DFT results

dissociation of adsorbed CNH2 into adsorbed CNH and H on the Al/Sc-terminated Al3Sc(111) surface
functional: r²SCAN+rVV10//rev-vdW-DF2
remark: the same calculation in rev-vdW-DF2 missed its lab check
ETS − EIS, with the adsorbed reactant as initial state: 1.22 eV

pristine Mo(110), ordered monolayer of the thiol C11H22S (R-SH → RS* + ½ H2, R = undec-10-enyl), 4.09 molecules per square nanometre, with 2 in the computational cell
functional: r²SCAN+rVV10 on rev-vdW-DF2 geometries
remark: this kind of calculation missed its lab check; such changes were mostly too negative
Φ_coated − Φ_uncoated: -1.74 eV

cleavage of the Al(OSiH3)–H bond in gas-phase AlH(OSiH3)
functional: ωB97M-V//ωB97X-D3(BJ)
remark: not checked against measurements
0 K bond dissociation energy: 1.27 eV

first intermediate species in the splitting of the Ge–O linkage of Ge(OH)3–OGe(OH)3 (a molecular cluster model of GeO2) by HCl attack in water, 3 further explicit waters, etchant at 1 mol/L, its parts already together, associative path; at this point: adduct
functional: B3LYP-D4/C-PCM
Ge–O(leaving group) distance: 1.872 angstrom
d(Ge–Cl) of the new bond: 2.447 angstrom
angle of the new bond relative to the bond to the leaving group: 179 °

4H-CSi (P6_3mc), defect pair of a substitutional B impurity at the C site and a substitutional N impurity at the C site, 4H polytype, charge 0, on the C site with 4 Si at 1.89 Å and the C site with 4 Si at 1.88 to 1.90 Å, atom: B with 4 Si at 1.89 to 1.93 Å, part of the defect
functional: r2SCAN
B Bader charge q (ground state): -2.62 e

an O vacancy with added F near the interface of amorphous Al2O3 on amorphous InGaZnO4, 6.4 Å into the amorphous InGaZnO4 from interface 1
functional: HISS
remark: one site in one model; the defect moves or rebonds away from this site; a lower structure may be missing; not checked against measurements
F binding energy with EF at the valence band edge of a-InGaZnO4 (free-atom reference, positive = bound): 1.20 eV
E_bind of F (isolated-atom reference, positive = stable against loss of the atom), EF at mid-gap of amorphous InGaZnO4: 2.97 eV

Pd-Al compound Pd2Al3 (P-3m1), off-center Cl on the Al site, 2d Wyckoff site of Al
functional: r2SCAN
remark: not checked against measurements
defect formation energy relative to the lowest-energy Cl site at the Pd-rich limit where a native defect becomes spontaneous: 0.51 eV
defect formation energy relative to the lowest-energy Cl site at the Al-rich limit where a native defect becomes spontaneous: 2.18 eV
ΔEf relative to the most stable Cl site (midpoint chemical potentials): 1.30 eV

geminal-silanol-terminated α-quartz SiO2(0001) (9.7 OH nm⁻²), etch step (*O)2SiF2 + COF2(g) → (*O)SiF3 + *OCOF (COF2 breaking the Si-O back bond), cell area 1.44 nm²
functional: transition-state theory on HSE06-D3(BJ)//r²SCAN+rVV10 with a CCSD(T) cluster correction
remark: r2SCAN+rVV10 missed its lab check on barriers
log base 10 of the number of barrier crossings per second per open site from the gas at 25 °C and 1 Torr: -44.6
log base 10 of the number of barrier crossings per second per open site from the gas at 250 °C and 1 Torr: -25.6
log base 10 of the number of barrier crossings per second per open site from the gas at 600 °C and 1 Torr: -15.4
log₁₀ of the surface reaction rate constant k (s⁻¹) from the adsorbed state at 25 °C: -39.0
log₁₀ of the surface reaction rate constant k (s⁻¹) from the adsorbed state at 250 °C: -17.9
log₁₀ of the surface reaction rate constant k (s⁻¹) from the adsorbed state at 600 °C: -6.7

Pd interstitial inside the layer of free-standing monolayer 2H-WSe2
functional: HSE06
remark: the same atoms are lower as another defect; such sites, shapes and spins missed their lab check
total magnetic moment (spin only) in charge state 0: 0.0 Bohr magnetons
shortest Pd–Se interatomic distance at charge 0: 2.31 angstrom
net Bader charge of Pd in the 0 charge state: -0.19 e
total magnetic moment (spin only) in charge state -1: 1 Bohr magnetons
shortest Pd–Se interatomic distance at charge -1: 2.36 angstrom
net Bader charge of Pd in the -1 charge state: -0.24 e

clean Si(001)-(2×1) surface, band of the bend of SiH bonded to C and two Si (mixed with the skeletal bend at C bonded to four Si; C-Si stretch of SiH2 bonded to C and Si; the highest in wavenumber of 3 such; one mode per cell) at the reacting site after the step Si2H6(g) → Si2H5* + H* (at the two atoms of one dimer (bare Si and bare C)), 2.4 nm² surface cell
functional: PBEsol
remark: the product may have lower forms
ω_harm: 786 cm^-1

TaN(110)/Pca2_1-Hf0.5Zr0.5O2(001)/TaN(110) heterostructure under short-circuit boundary conditions, single-domain ordered-alloy slab with 8 cation planes, rock-salt-structured TaN strained to match it, abrupt contacts, P = 0 for cubic fluorite
functional: HSE06 band edges on the r²SCAN+rVV10 line-up
remark: this method missed its lab check
electron barrier height for polarization directed away from the interface: 2.06 eV
electron SBH at the interface on the head side of the polarization vector: 1.39 eV
EF − EV at the interface that the polarisation points away from: 3.69 eV
hole SBH at the interface on the head side of the polarization vector: 4.36 eV

amorphous InGaZnO4 cooled from the melt at 270 K/ps, O atom (bonded to 1 In, 2 Ga and 1 Zn; to 1 In, 1 Ga and 1 Zn without the defect; 2.75 Å from the defect) at an O vacancy holding two H (charge +2; as one H on metal and a hydroxyl; the missing O was bonded to 1 In, 1 Ga and 2 Zn; nearest metals Ga at 1.8 Å, Zn at 2.1 Å, In at 2.3 Å, Zn at 2.5 Å and Zn at 3.3 Å)
functional: HSE06 on r²SCAN geometries
remark: such values missed their lab check; a learned potential made the glass
electric quadrupole coupling constant C_Q of the O-17 nucleus: 3.29 MHz